First-principles data

| Formula | Space group | Method | Formation energy [eV atom⁻¹] | lab value |
|---|---|---|---|---|
| monoclinic OsNaSiO5 | C2/c | DFT (r2SCAN) | -2.04 | - |
| hexagonal LuLiGe | P63/mmc | DFT (r2SCAN) | -0.73 | - |
| orthorhombic MoHfC2 | Pnma | DFT (r2SCAN) | -0.48 | - |
| rhombohedral MnCO3 | R32 | r2SCAN+U | -1.81 | MnCO3 (R-3c): formation enthalpy -213.9 kcal/mol, or -1.855 eV/atom (crystalline) |